{"compound": "VRu2NiSi2 (vanadium ruthenium nickel silicide)", "space_group": "Pmc21, orthorhombic", "method": "SevenNet-0 (machine-learned potential)", "lowest zone-center optical phonon frequency (negative if imaginary) [1/cm]": 42.74}
{"compound": "Ag2PdO2 (silver palladium oxide)", "space_group": "Immm, orthorhombic", "system": "at p = 4 GPa", "method": "PET-OMat-S (machine-learned potential)", "lowest zone-center optical phonon frequency (negative if imaginary) [1/cm]": 38.45}
{"compound": "GeSe", "system": "sheet, -2% biaxial strain in its plane", "method": "PET-OMAD-S (machine-learned potential)", "lowest zone-center optical phonon frequency (negative if imaginary) [1/cm]": 72.89}
{"compound": "NaCsTe", "space_group": "P4/nmm", "method": "LDA", "lowest zone-center optical phonon frequency (negative if imaginary) [1/cm]": -67.02}
{"compound": "Ge6 Pb1 Si5", "space_group": "Cm, monoclinic", "method": "SevenNet-l3i5 (machine-learned potential)", "lowest zone-center optical phonon frequency (negative if imaginary) [1/cm]": 45.17}
{"compound": "MgZnO2 (magnesium zinc oxide)", "space_group": "P4/mmm, tetragonal", "method": "PBEsol", "lowest zone-center optical phonon frequency (negative if imaginary) [1/cm]": 185.3, "relative permittivity ε_r (electronic contribution, averaged over directions)": 4.275, "mean long-wavelength refractive index": 2.068, "Δn (n_e − n_o)": 0.002}
{"compound": "Al2 As1 Sb1", "space_group": "R3m, rhombohedral", "system": "uniaxial ε_[0001] = -4.5%, ε_⊥ = 0", "method": "PBEsol", "lowest zone-center optical phonon frequency (negative if imaginary) [1/cm]": 46.47}
{"compound": "hcp Os", "method": "vdW-DF-cx", "lowest zone-center optical phonon frequency (negative if imaginary) [1/cm]": 168.5}
{"compound": "Bi2S3", "space_group": "R-3m", "system": "-0.75% biaxial strain in the (0001) plane", "method": "optB88-vdW", "lowest zone-center optical phonon frequency (negative if imaginary) [1/cm]": 42.24}
{"compound": "WMoS4 (tungsten molybdenum sulfide)", "system": "2D sheet, +6% in-plane uniaxial strain perpendicular to the shortest lattice vector", "method": "PET-OMat-S (machine-learned potential)", "lowest zone-center optical phonon frequency (negative if imaginary) [1/cm]": 135.9}
{"compound": "Pb3ZnS4", "space_group": "R-3m", "method": "MACE-MPA-0 (machine-learned potential)", "lowest zone-center optical phonon frequency (negative if imaginary) [1/cm]": -48.94}
{"compound": "Sr2ScNbO6", "space_group": "P4/mmm", "method": "PBEsol", "lowest zone-center optical phonon frequency (negative if imaginary) [1/cm]": -147.3}
{"compound": "ScN (scandium nitride)", "space_group": "P63mc, hexagonal", "system": "in the InN lattice", "method": "r2SCAN", "lowest zone-center optical phonon frequency (negative if imaginary) [1/cm]": 173.7}
{"compound": "Al1 In1 P1 Sb1", "space_group": "Pmm2, orthorhombic", "system": "biaxially strained by +2% in the (001) plane, cell otherwise fixed", "method": "PET-OMat-S (machine-learned potential)", "lowest zone-center optical phonon frequency (negative if imaginary) [1/cm]": 68.98}
{"compound": "SnO (tin oxide)", "space_group": "Pmn21, orthorhombic", "system": "biaxially strained by -3% in the (010) plane, cell otherwise fixed", "method": "r2SCAN+rVV10", "lowest zone-center optical phonon frequency (negative if imaginary) [1/cm]": 102.9}
{"compound": "Mo2S2SeTe", "space_group": "P3m1", "system": "+3% biaxial strain in the (0001) plane", "method": "PBE+D3(BJ)", "lowest zone-center optical phonon frequency (negative if imaginary) [1/cm]": 32.11}
{"compound": "Sc3AlN4 (scandium aluminum nitride)", "space_group": "Cmmm, orthorhombic", "system": "-1% [001] uniaxial strain", "method": "LDA", "lowest zone-center optical phonon frequency (negative if imaginary) [1/cm]": 178.1}
{"compound": "SnSi5 (tin silicide)", "space_group": "P3m1, trigonal", "method": "PBE", "lowest zone-center optical phonon frequency (negative if imaginary) [1/cm]": 67.14}
{"compound": "As1 In4 N1 P2", "space_group": "R3m, rhombohedral", "method": "GFN1-xTB (tight binding)", "lowest zone-center optical phonon frequency (negative if imaginary) [1/cm]": 20.23}
{"compound": "Fe7Mo intermetallic", "space_group": "Im-3m, cubic", "method": "MACE-MPA-0 (machine-learned potential)", "lowest zone-center optical phonon frequency (negative if imaginary) [1/cm]": 152.1}
{"compound": "Br1 I1 K1 Rb1", "space_group": "P4/mmm, tetragonal", "method": "PBE", "lowest zone-center optical phonon frequency (negative if imaginary) [1/cm]": 29.26, "relative permittivity ε_r (electronic contribution, averaged over directions)": 2.612, "mean long-wavelength refractive index": 1.616, "Δn (n_e − n_o)": -0.002}
{"compound": "GeSi2", "space_group": "P3m1", "system": "-1% uniaxial strain along [0001]", "method": "GFN1-xTB (tight binding)", "lowest zone-center optical phonon frequency (negative if imaginary) [1/cm]": 61.82}
{"compound": "Al3 As1 Bi2", "space_group": "P3m1, trigonal", "method": "LDA", "lowest zone-center optical phonon frequency (negative if imaginary) [1/cm]": 34.05}
{"compound": "IrO2", "space_group": "P42/mnm", "system": "+0.75% biaxial strain in the (001) plane", "method": "vdW-DF-C09", "lowest zone-center optical phonon frequency (negative if imaginary) [1/cm]": 156.5}